Calculated properties

formula & space group & system & functional & remark & energy of defect formation with the Fermi level at the gap centre [eV] \\
\hline
Bi6TeO12 & R-3 & interstitial Bi, in the growth that favours it most & r2SCAN+rVV10 with HSE06 band edges & further charges may be stable & 3.97 \\
PdSe & P42/mbc & Pd-site vacancy, Wyckoff site 8h, x = 0.23, y = 0.36, z = 0, growth conditions giving the lowest defect formation energy & r2SCAN with HSE06 band edges & - & 1.49 \\
K2TeO3 & P-3 & interstitial O, in the growth that favours it most & r2SCAN with HSE06 band edges & further charges may be stable & 0.69 \\
SrGaAlS4 & P4/nbm & interstitial H, in the growth that favours it most & r2SCAN with HSE06 band edges & - & 1.65 \\
Ag2CdS3SeSn & Cm & Sb substitutional on Sn, at the defect's most favorable μ limit & r2SCAN+rVV10 with HSE06 band edges & - & 0.66 \\
LaP6Si2 & Cmc21 & Se substitutional on P, Wyckoff site 8b, x = 0.21, y = 0.12, z = 0.04, growth conditions minimizing the defect formation energy & r2SCAN with HSE06 band edges & - & 0.87 \\
Cd4Te5Zn & R3m & H at an interstitial site, at the defect's most favorable μ limit & r2SCAN+rVV10 with HSE06 band edges & - & 1.93 \\
B-O5Ta2 & - & Cr substitutional on Ta, at the defect's most favorable μ limit & r2SCAN with HSE06 band edges & - & 1.24 \\